DFT results

r2SCAN meta-GGA predicts that La3PbC (Pm-3m, cubic) has a bulk resistivity at room temperature of 96.0 uOhm cm. r2SCAN meta-GGA predicts that epsilon-Ag3Sn has an upper limit of the phonon spectrum of 154 cm-1, a phonon band centre of 91 cm-1, a ΘD from the first moment of the phonon DOS of 174 K, a largest phonon band gap of 0 cm-1, a zero-point energy (ZPE) of 16.8 meV per atom and a cv at 298 K of 0.222 kJ/(kg K). r2SCAN meta-GGA gives Y2O2(CN2) (P63/mmc) (at 300 K) a lattice thermal conductivity (κl) along [100] of 11 W/mK, a lattice thermal conductivity κl in the b direction of 11 W/mK and a phonon thermal conductivity parallel to c of 5.5 W/mK. r2SCAN meta-GGA predicts that Hf2N2S (Immm) has an avg. on-site spring constant k of Hf of 301 N/m, an avg. on-site spring constant k of N of 274 N/m and an avg. on-site spring constant k of S of 117 N/m. r2SCAN meta-GGA predicts that Li2ZnGeSe4 (Pc) (at 300 K) has a frequency below which phonons contribute 50% of κL of 33 cm-1 and a frequency below which phonons contribute 90% of κL of 69 cm-1. r2SCAN meta-GGA predicts that NaGeSbO5 (C2/c, monoclinic) (at 600 K) has a frequency below which phonons contribute 50% of κL of 64 cm-1 and a frequency below which phonons contribute 90% of κL of 347 cm-1. r2SCAN meta-GGA gives B2AsP (I-42d, tetragonal) a per-axis rms displacement of B atoms from equilibrium at 298 K of 0.062 Å, a per-axis rms displacement of As atoms from equilibrium at 298 K of 0.052 Å and a per-axis rms displacement of P atoms from equilibrium at 298 K of 0.053 Å. r2SCAN meta-GGA predicts that SrPt2Sb2 (P4/nmm, tetragonal) (remark: has imaginary modes; without LO-TO splitting) has a highest-frequency Γ mode without LO–TO splitting of 178 cm-1.